YAuO2 (space group R-3m) by r²SCAN (remark: doubtful: two programs disagree under PBEsol) -> refractive index n (λ = 193 nm) 2.038